DFT results

Task: estimate the HISS result for a Ga vacancy with added H near the interface of amorphous Al2O3 on amorphous InGaZnO4 (2.2 Å into the amorphous InGaZnO4 from interface 1) (remark: one site in one model; includes a wider rearrangement of the stack; the passivant doesn't stay bonded at the defect; an unsure charge correction; not checked against measurements).
Answer: binding energy (positive if bound) relative to a free H atom (Fermi level at the VBM of amorphous InGaZnO4) 6.69 eV

Task: estimate the HISS result for In-site Al with added H close to the a-Al$_2$O$_3$/a-In$_3$GaZn$_2$O$_8$ interface (z = 2.3 Å into amorphous In$_3$GaZn$_2$O$_8$, with z = 0 at interface 1) (remark: one site in one model; not checked against measurements).
Answer: binding energy (positive if bound) relative to a free H atom (charge +1 before and after) 5.34 eV, binding energy (positive if bound) relative to a free H atom (charge 0 before and after) 1.86 eV, binding energy (positive if bound) relative to a free H atom (Fermi level at the VBM of amorphous In3GaZn2O8) 3.61 eV, binding energy (positive if bound) relative to a free H atom (Fermi level at mid-gap of amorphous In3GaZn2O8) 5.07 eV and binding energy (positive if bound) relative to a free H atom (Fermi level at the CBM of amorphous In3GaZn2O8) 3.47 eV

Task: estimate the HISS result for the near-interfacial W-on-In defect (H added) in Al$_2$O$_3$ (amorphous) on In$_2$O$_3$(001) (bixbyite) (located in bixbyite-type In$_2$O$_3$ at a distance of 0.9 Å from interface 1) (remark: one site in one model; the passivant doesn't stay bonded at the defect; its depth differs with its charge; not checked against measurements).
Answer: binding energy (positive if bound) relative to a free H atom (charge +3 before and after) 3.16 eV, binding energy (positive if bound) relative to a free H atom (charge +2 before and after) 1.40 eV, binding energy (positive if bound) relative to a free H atom (Fermi level at the VBM of bixbyite In2O3) 5.86 eV, binding energy (positive if bound) relative to a free H atom (Fermi level at mid-gap of bixbyite In2O3) 4.09 eV and binding energy (positive if bound) relative to a free H atom (Fermi level at the CBM of bixbyite In2O3) 2.42 eV

Q: What does HSE06 hybrid DFT give for an O vacancy with added H near the interface of amorphous SiO2 on amorphous InGaZnO4 (model 2) (2.1 Å into the amorphous InGaZnO4 from interface 2) (remark: one site in one model; not checked against measurements)?
A: The binding energy (positive if bound) relative to a free H atom (charge +1 before and after) is 3.21 eV.

Q: What does HSE06 hybrid DFT give for the H-decorated •Si≡Si_3 center in the near-interface region of an Al$_2$O$_3$/Si(001) stack (top interface Al$_2$O$_3$/Si(001), no. 1, 0.9 Å on the Si side) (remark: one site in one model; a lower structure may be missing; this method missed its lab check)?
A: The binding energy (positive if bound) relative to a free H atom (charge 0 before and after) is 3.15 eV, the binding energy (positive if bound) relative to a free H atom (Fermi level at the VBM of Si) is 3.10 eV, the binding energy (positive if bound) relative to a free H atom (Fermi level at mid-gap of Si) is 3.15 eV and the binding energy (positive if bound) relative to a free H atom (Fermi level at the CBM of Si) is 2.62 eV.

Task: estimate the HSE06 hybrid DFT result for an N dangling bond (backed by two Si) with added H near the interface of SiO2 on Si3N4 (model 2) (z = 1.2 Å into amorphous Si$_3$N$_4$, with z = 0 at interface 2) (remark: one site in one model; a lower structure may be missing; not checked against measurements).
Answer: binding energy (positive if bound) relative to a free H atom (charge +1 before and after) 3.34 eV, binding energy (positive if bound) relative to a free H atom (charge 0 before and after) 5.04 eV, binding energy (positive if bound) relative to a free H atom (Fermi level at the VBM of amorphous Si3N4) 4.94 eV, binding energy (positive if bound) relative to a free H atom (Fermi level at mid-gap of amorphous Si3N4) 4.38 eV and binding energy (positive if bound) relative to a free H atom (Fermi level at the CBM of amorphous Si3N4) 2.16 eV

Q: What does HSE06 hybrid DFT give for an O vacancy with added H near the interface of amorphous HfO2 on amorphous In3GaZn2O8 (1.2 Å into the amorphous In3GaZn2O8 from interface 1) (remark: one site in one model; the defect moves or rebonds away from this site; a lower structure may be missing; the passivant doesn't stay bonded at the defect; not checked against measurements)?
A: The binding energy (positive if bound) relative to a free H atom (charge +2 before and after) is 2.03 eV, the binding energy (positive if bound) relative to a free H atom (Fermi level at mid-gap of amorphous In3GaZn2O8) is 2.03 eV and the binding energy (positive if bound) relative to a free H atom (Fermi level at the CBM of amorphous In3GaZn2O8) is 2.91 eV.

Task: estimate the HISS result for V_O with added H near the a-HfO$_2$/a-InGaZn$_4$O$_7$ interface (z = 5.4 Å into amorphous HfO$_2$, with z = 0 at interface 1) (remark: one site in one model; the defect moves or rebonds away from this site; a lower structure may be missing; the passivant doesn't stay bonded at the defect; not checked against measurements).
Answer: binding energy (positive if bound) relative to a free H atom (Fermi level at the VBM of amorphous InGaZn4O7) 6.59 eV, binding energy (positive if bound) relative to a free H atom (Fermi level at mid-gap of amorphous InGaZn4O7) 4.90 eV and binding energy (positive if bound) relative to a free H atom (Fermi level at the CBM of amorphous InGaZn4O7) 3.20 eV

Q: What does HSE06 hybrid DFT give for Ga-site W with added H close to the a-HfO$_2$/a-InGa$_3$Zn$_2$O$_8$ interface (z = 5.8 Å into amorphous InGa$_3$Zn$_2$O$_8$, with z = 0 at interface 1) (remark: one site in one model; includes a wider rearrangement of the stack; not checked against measurements)?
A: The binding energy (positive if bound) relative to a free H atom (charge +3 before and after) is 2.77 eV, the binding energy (positive if bound) relative to a free H atom (Fermi level at the VBM of amorphous InGa3Zn2O8) is 5.43 eV, the binding energy (positive if bound) relative to a free H atom (Fermi level at mid-gap of amorphous InGa3Zn2O8) is 4.00 eV and the binding energy (positive if bound) relative to a free H atom (Fermi level at the CBM of amorphous InGa3Zn2O8) is 2.77 eV.

Q: What does HISS give for an O vacancy with added H near the interface of amorphous Al2O3 on β-Ga2O3(-201) (1.1 Å into the β-Ga2O3 from interface 1) (remark: one site in one model; the passivant doesn't stay bonded at the defect; its depth differs with its charge; not checked against measurements)?
A: The binding energy (positive if bound) relative to a free H atom (Fermi level at the VBM of β-Ga2O3) is 6.11 eV and the binding energy (positive if bound) relative to a free H atom (Fermi level at mid-gap of β-Ga2O3) is 3.43 eV.

Task: estimate the HISS result for V_O with added H near the a-HfO$_2$/a-In$_2$O$_3$ interface (z = 0.0 Å into amorphous HfO$_2$, with z = 0 at interface 1) (remark: one site in one model; a lower structure may be missing; the passivant doesn't stay bonded at the defect; includes a wider rearrangement of the stack; its depth differs with its charge; not checked against measurements).
Answer: binding energy (positive if bound) relative to a free H atom (Fermi level at the VBM of amorphous In2O3) 6.52 eV, binding energy (positive if bound) relative to a free H atom (Fermi level at mid-gap of amorphous In2O3) 5.04 eV and binding energy (positive if bound) relative to a free H atom (Fermi level at the CBM of amorphous In2O3) 3.55 eV

Q: What does HISS give for V_O with added H near the a-Al$_2$O$_3$/a-InGa$_3$Zn$_2$O$_8$ interface (z = 0.8 Å into amorphous InGa$_3$Zn$_2$O$_8$, with z = 0 at interface 2) (remark: one site in one model; a lower structure may be missing; the passivant doesn't stay bonded at the defect; includes a wider rearrangement of the stack; not checked against measurements)?
A: The binding energy (positive if bound) relative to a free H atom (charge +2 before and after) is 0.43 eV, the binding energy (positive if bound) relative to a free H atom (Fermi level at the VBM of amorphous InGa3Zn2O8) is 6.17 eV, the binding energy (positive if bound) relative to a free H atom (Fermi level at mid-gap of amorphous InGa3Zn2O8) is 4.27 eV and the binding energy (positive if bound) relative to a free H atom (Fermi level at the CBM of amorphous InGa3Zn2O8) is 2.36 eV.

Q: What does HSE06 hybrid DFT give for V_O with added H near the a-Al$_2$O$_3$/a-SiO$_2$ interface (z = 0.6 Å into amorphous Al$_2$O$_3$, with z = 0 at interface 1) (remark: one site in one model; a lower structure may be missing; the passivant doesn't stay bonded at the defect; its depth differs with its charge; not checked against measurements)?
A: The binding energy (positive if bound) relative to a free H atom (charge +2 before and after) is 0.63 eV.

Q: What does HISS give for an As dangling bond (backed by two Ga and one As) with added H near the interface of Al2O3 on As-terminated GaAs(001) (site in GaAs, distance to interface 2 = 1.2 Å, lower (001) face with As termination, next to Al$_2$O$_3$) (remark: one site in one model; a lower structure may be missing; not checked against measurements)?
A: The binding energy (positive if bound) relative to a free H atom (Fermi level at the VBM of GaAs) is 2.65 eV, the binding energy (positive if bound) relative to a free H atom (Fermi level at mid-gap of GaAs) is 1.84 eV and the binding energy (positive if bound) relative to a free H atom (Fermi level at the CBM of GaAs) is 1.03 eV.

Q: What does HISS give for V_O with added H near the a-HfO$_2$/a-InGaZnO$_4$ interface (z = 1.0 Å into amorphous InGaZnO$_4$, with z = 0 at interface 1) (remark: one site in one model; not checked against measurements)?
A: The binding energy (positive if bound) relative to a free H atom (charge 0 before and after) is 1.80 eV.

Q: What does HSE06 hybrid DFT give for a Ga dangling bond (backed by three N) with added H near the interface of Al2O3 on Al0.25Ga0.75N(0001) (0.8 Å deep in Al$_{0.25}$Ga$_{0.75}$N, interface 1, Ga-face (0001) Al$_{0.25}$Ga$_{0.75}$N/Al$_2$O$_3$) (remark: one site in one model; a lower structure may be missing; not checked against measurements)?
A: The binding energy (positive if bound) relative to a free H atom (charge 0 before and after) is 3.23 eV, the binding energy (positive if bound) relative to a free H atom (Fermi level at mid-gap of Al0.25Ga0.75N) is 2.09 eV and the binding energy (positive if bound) relative to a free H atom (Fermi level at the CBM of Al0.25Ga0.75N) is 2.93 eV.

Task: estimate the r2SCAN meta-GGA result for an In dangling bond (backed by two P and one O) with added H near the interface of Al2O3 on In-terminated InP(001) (0.4 Å into the InP from interface 1, its upper cation-terminated (001) face against Al$_2$O$_3$) (remark: one site in one model; a lower structure may be missing; not checked against measurements).
Answer: binding energy (positive if bound) relative to a free H atom (charge 0 before and after) 2.82 eV and binding energy (positive if bound) relative to a free H atom (Fermi level at the CBM of InP) 2.82 eV

Task: estimate the HSE06 hybrid DFT result for O-site N with added H close to the a-Al$_2$O$_3$/a-InGaZn$_4$O$_7$ interface (z = 6.4 Å into amorphous InGaZn$_4$O$_7$, with z = 0 at interface 1) (remark: one site in one model; includes a wider rearrangement of the stack; its depth differs with its charge; not checked against measurements).
Answer: binding energy (positive if bound) relative to a free H atom (charge +3 before and after) 3.97 eV and binding energy (positive if bound) relative to a free H atom (Fermi level at mid-gap of amorphous InGaZn4O7) 3.94 eV

Task: estimate the r2SCAN meta-GGA result for a Si dangling bond (backed by three O) with added H near the interface of SiO2 on Si(001) (model 3) (3.6 Å into the amorphous SiO2 from interface 2) (remark: one site in one model; a lower structure may be missing; the same calculation in HSE06 missed its lab check).
Answer: binding energy (positive if bound) relative to a free H atom (charge 0 before and after) 4.21 eV, binding energy (positive if bound) relative to a free H atom (Fermi level at the VBM of Si) 4.21 eV, binding energy (positive if bound) relative to a free H atom (Fermi level at mid-gap of Si) 4.21 eV and binding energy (positive if bound) relative to a free H atom (Fermi level at the CBM of Si) 4.21 eV

Q: What does HISS give for a C dangling bond (backed by three Si, a C adatom over a second-layer C) with added H near the interface of SiO2 on the polar faces of 4H-SiC (depth 0.4 Å in a-SiO$_2$ from interface 1, on Si-face 4H-SiC (0001)) (remark: one site in one model; a lower structure may be missing; the defect moves or rebonds away from this site; the same calculation in HSE06 missed its lab check)?
A: The binding energy (positive if bound) relative to a free H atom (Fermi level at the VBM of 4H-SiC) is 3.53 eV.

Q: What does r2SCAN meta-GGA give for a Si dangling bond (backed by three Si, a centre of the Pb family) with added H near the interface of SiO$_2$/Si$_{0.75}$Ge$_{0.25}$(110) interface with the Si$_{0.75}$Ge$_{0.25}$ strained to Si (z = 1.0 Å into Si$_{0.75}$Ge$_{0.25}$, with z = 0 at interface 1) (remark: one site in one model; a lower structure may be missing; the same calculation in HSE06 missed its lab check)?
A: The binding energy (positive if bound) relative to a free H atom (charge 0 before and after) is 3.44 eV, the binding energy (positive if bound) relative to a free H atom (Fermi level at the VBM of Si0.75Ge0.25) is 3.44 eV, the binding energy (positive if bound) relative to a free H atom (Fermi level at mid-gap of Si0.75Ge0.25) is 3.44 eV and the binding energy (positive if bound) relative to a free H atom (Fermi level at the CBM of Si0.75Ge0.25) is 3.30 eV.

Task: estimate the HSE06 hybrid DFT result for a regular Si-Si bond with added H near the interface of Si4O5N2 on Si(001) (depth in Si = 1.0 Å, relative to interface 1) (remark: one site in one model; the passivant doesn't stay bonded at the defect; not checked against measurements).
Answer: binding energy (positive if bound) relative to a free H atom (Fermi level at the VBM of Si) 2.52 eV and binding energy (positive if bound) relative to a free H atom (Fermi level at mid-gap of Si) 1.96 eV

Task: estimate the r2SCAN+rVV10 result for a Se vacancy with added H near the interface of amorphous HfO2 on monolayer WSe2 (1.6 Å inside the WSe$_2$ monolayer, measured from interface 1) (remark: one site in one model; not checked against measurements).
Answer: binding energy (positive if bound) relative to a free H atom (charge 0 before and after) 2.62 eV, binding energy (positive if bound) relative to a free H atom (charge -1 before and after) 2.71 eV, binding energy (positive if bound) relative to a free H atom (charge -2 before and after) 2.59 eV, binding energy (positive if bound) relative to a free H atom (Fermi level at mid-gap of monolayer WSe2) 2.62 eV and binding energy (positive if bound) relative to a free H atom (Fermi level at the CBM of monolayer WSe2) 2.71 eV

Q: What does HSE06 hybrid DFT give for a dangling bond on twofold Si-coordinated N with H added near the Si$_2$N$_2$O/Si(001) interface (z = 0.4 Å into amorphous Si$_2$N$_2$O, with z = 0 at interface 1) (remark: one site in one model; a lower structure may be missing; not checked against measurements)?
A: The binding energy (positive if bound) relative to a free H atom (charge +1 before and after) is 1.91 eV, the binding energy (positive if bound) relative to a free H atom (Fermi level at the VBM of Si) is 2.44 eV and the binding energy (positive if bound) relative to a free H atom (Fermi level at mid-gap of Si) is 3.01 eV.